- Sr2Ga3Si (space group P-6m2): r2SCAN theoretical density 4.61 g/cm³, energy relative to competing phases 33 meV atom⁻¹, crystal binding energy relative to isolated atoms 3.37 eV per atom, D(E_F) 0.36 per eV per atom
- inverse spinel FeGa2O4 (space group Imma): r²SCAN+U theoretical density 5.90 g/cm³, energy relative to competing phases 17 meV atom⁻¹
- Cs2Hf3Se6 (space group C2/m): r²SCAN+rVV10 theoretical density 6.61 g/cm³, energy relative to competing phases 6 meV atom⁻¹, crystal binding energy relative to isolated atoms 5.00 eV per atom, D(E_F) 0.34 per eV per atom
- Y2ThCo (space group Pnma): r2SCAN theoretical density 7.25 g/cm³, energy relative to competing phases -23 meV atom⁻¹, crystal binding energy relative to isolated atoms 4.83 eV per atom, D(E_F) 0.87 per eV per atom
- TaPd2 (space group Immm): r2SCAN theoretical density 14.03 g/cm³, energy relative to competing phases -11 meV atom⁻¹, crystal binding energy relative to isolated atoms 5.84 eV per atom, D(E_F) 0.57 per eV per atom
- Li3Tb5Te8 (space group R-3m): r²SCAN+rVV10 theoretical density 6.69 g/cm³, energy relative to competing phases -5 meV atom⁻¹, D(E_F) 0.25 per eV per atom
- HgP2 (space group P6_3/mmc): r²SCAN+rVV10 theoretical density 6.46 g/cm³, energy relative to competing phases 38 meV atom⁻¹, crystal binding energy relative to isolated atoms 2.57 eV per atom
- Fe8Co2Ga (space group C2/m): r2SCAN theoretical density 8.13 g/cm³, energy relative to competing phases 45 meV atom⁻¹, crystal binding energy relative to isolated atoms 4.60 eV per atom, D(E_F) 0.45 per eV per atom